Calculated properties

When Rb3MgMn2F9 in P-3m1 is calculated with HSE, the calculated minimum direct energy gap is 5.92 eV.
We ran HSE on CaSr2Cs3Br9 in P-3m1, no. 164 and found that its calculated minimum direct energy gap is 5.64 eV and its calculated fundamental gap including spin–orbit effects is 5.42 eV.
We ran HSE on RuTi2Sr3O9 in P-3m1, no. 164 and found that its calculated minimum direct energy gap is 1.50 eV.
We ran HSE on VSn2NaBr8 in P2/m, no. 10 and found that its calculated minimum direct energy gap is 1.66 eV and its calculated fundamental gap including spin–orbit effects is 1.64 eV.
We ran r²SCAN on AgK3Ge4 in Pmmn, no. 59 and found that its calculated minimum direct energy gap is 1.47 eV.
When C6H12CuN6O10 in P-1, no. 2 is calculated with HSE, the calculated minimum direct energy gap is 4.09 eV.
We ran GW (G0W0@r²SCAN) on Mg2C3 in C2/m, no. 12 and found that its calculated minimum direct energy gap is 3.59 eV, its quasiparticle weight at the valence band maximum is 0.77 and its quasiparticle renormalization factor Z at the CBM is 0.80.
We ran r²SCAN+U on VNiZnO4 in Imma, no. 74 and found that its calculated minimum direct energy gap is 1.26 eV.
When W3Bi17O33 in P1, no. 1 is calculated with HSE, the calculated minimum direct energy gap is 1.28 eV.
We ran HSE on CdAgNa2Br6 in P1, no. 1 and found that its calculated minimum direct energy gap is 1.06 eV.
When CoNiCl4 in P2/m, no. 10 is calculated with r²SCAN+U+rVV10, the calculated minimum direct energy gap is 3.12 eV.
We ran HSE on ThWO7Te in P21/c, no. 14 and found that its calculated minimum direct energy gap is 4.57 eV, its calculated fundamental gap including spin–orbit effects is 4.52 eV and its calculated minimum direct band gap with spin-orbit coupling is 4.52 eV.
When C13H19Cl2NO in P-1 is calculated with r²SCAN+rVV10, the calculated minimum direct energy gap is 2.97 eV.
When A-type Eu2O3 in P-3m1, no. 164 is calculated with HSE, the calculated minimum direct energy gap is 3.03 eV. In experiments on Eu2O3 (Ia-3), the band gap is 4.5 eV.
When C40H32N2O4 in P-1, no. 2 is calculated with HSE, the calculated minimum direct energy gap is 4.88 eV and the calculated fundamental gap including spin–orbit effects is 4.80 eV.
When huntite-type CeSc3B4O12 is calculated with HSE, the calculated minimum direct energy gap is 4.79 eV.
When MoSrO3 in Ibam, no. 72 is calculated with HSE, the calculated minimum direct energy gap is 1.24 eV.
When C10H4F2O2S in Pnma is calculated with HSE, the calculated minimum direct energy gap is 4.60 eV and the calculated fundamental gap including spin–orbit effects is 4.33 eV.
When PaBr3Cl in Cmcm is calculated with HSE, the calculated minimum direct energy gap is 2.97 eV.
We ran HSE on C16H12BrNO5S in P-1, no. 2 and found that its calculated minimum direct energy gap is 3.50 eV and its calculated fundamental gap including spin–orbit effects is 3.50 eV.
When TlK2SbCl6 in R3, no. 146 is calculated with HSE, the calculated minimum direct energy gap is 3.39 eV, the calculated fundamental gap including spin–orbit effects is 2.88 eV and the calculated minimum direct band gap with spin-orbit coupling is 2.91 eV.
We ran HSE on YTeO4F in C2/m, no. 12 and found that its calculated minimum direct energy gap is 4.83 eV, its calculated fundamental gap including spin–orbit effects is 4.83 eV and its calculated minimum direct band gap with spin-orbit coupling is 4.83 eV.
When MgRbCs2Br5 in Immm, no. 71 is calculated with r²SCAN+rVV10, the calculated minimum direct energy gap is 4.25 eV.
When EuNpO4(OH)·H2O in P-1, no. 2 is calculated with HSE, the calculated minimum direct energy gap is 2.76 eV.
We ran r²SCAN+rVV10 on Cs2YbCdBi2 in P-4m2 and found that its calculated minimum direct energy gap is 0.10 eV and its calculated fundamental gap including spin–orbit effects is 0.00 eV.
When Nb2Ti2LaNa3O12 in C2, no. 5 is calculated with HSE, the calculated minimum direct energy gap is 3.66 eV and the calculated fundamental gap including spin–orbit effects is 3.65 eV.
We ran HSE on Ti3CrAg3S8 in R-3m, no. 166 and found that its calculated minimum direct energy gap is 0.86 eV.
When ThLi2Cs2Te4 in C2/m, no. 12 is calculated with HSE, the calculated minimum direct energy gap is 2.08 eV, the calculated fundamental gap including spin–orbit effects is 1.84 eV and the calculated minimum direct band gap with spin-orbit coupling is 1.84 eV.
When Pt2HfMgSb2 in I-42d, no. 122 is calculated with HSE, the calculated minimum direct energy gap is 0.17 eV, the calculated fundamental gap including spin–orbit effects is 0.07 eV and the calculated minimum direct band gap with spin-orbit coupling is 0.07 eV.
We ran r²SCAN+rVV10 on SrGe3Cl8 in Cm, no. 8 and found that its calculated minimum direct energy gap is 2.72 eV.
We ran GW (G0W0@r²SCAN) on ordered Sr0.2Ca0.8O in C2/m, no. 12 and found that its calculated minimum direct energy gap is 6.64 eV, its quasiparticle weight at the valence band maximum is 0.77, its quasiparticle renormalization factor Z at the CBM is 0.85, its calculated fundamental gap including spin–orbit effects is 6.28 eV and its calculated minimum direct band gap with spin-orbit coupling is 6.62 eV.
When RuCsCl6 in R-3m, no. 166 is calculated with HSE, the calculated minimum direct energy gap is 1.68 eV.